Calculated properties

[optB88-vdW//rev-vdW-DF2] reaction Ru(C2H5)Cp(CO)2* → Ru(CH3CH)Cp(CO)2* + H* on Ru(10-15) precovered with 8.9 O per nm², surface cell area 1.69 nm² (remark: the same calculation in rev-vdW-DF2 missed its lab check on clean surfaces' barriers; the layer has a lower arrangement that the search missed; the layer rearranges into a higher form than its reference, and a lower one may exist; the search may have missed a lower arrangement of the layer; any barrier to entering the layer is left out): E_a,app (from the gas-phase reactant) = -1.16 eV
[optB88-vdW//rev-vdW-DF2] decomposition of *HCOOH to *HCO and *OH on (CH3)3CN-modified Mo(321) ((CH3)3CN coverage 3.0 nm⁻²), surface cell area 1.67 nm² (remark: the same calculation in rev-vdW-DF2 missed its lab check on clean surfaces' barriers; the layer has a lower arrangement that the search missed; counts from the reactant's rearranged layer; the top may be too high, as its layer is in a higher form than the reactant's; the search may have missed a lower arrangement of the layer; any barrier to entering the layer is left out): E_a,app (from the gas-phase reactant) = -1.11 eV